compound  symmetry  case  method  remark  formation energy [eV]
tetragonal NiPt4Sr2Ge3  P-4m2  neutral strontium self-interstitial (Sr_i), relative to the pure elements, supercell of 30 atoms  HSE06  doubtful: it includes the strain energy of another functional's geometry  1.1